an extra Ir atom in OSG (SiCOH) in which one quarter of the bridges are CH<sub>2</sub> (charge -1, Fermi level at mid-gap, mean over cells' lowest sites) was studied in r2SCAN+rVV10 on r2SCAN geometries (remark: not checked against measurements; the glass is a bond-switching model), where its E<sub>sol</sub> vs. bulk Ir equals 4.22 eV and its dissolution energy with respect to a free Ir atom equals -3.36 eV. decomposition of adsorbed Co(CH<sub>2</sub>CHCH<sub>2</sub>)(CO)<sub>2</sub> to adsorbed Co(CO)<sub>2</sub> and adsorbed CH<sub>2</sub>CHCH<sub>2</sub> on Co/Si-terminated CoSi<sub>2</sub>(110) was studied in rev-vdW-DF2 (remark: this method missed its lab check; the barrier may be too low, as DFT didn't follow the whole path), where its activation energy (E<sub>a</sub>) relative to the adsorbed reactant state equals 0.70 eV.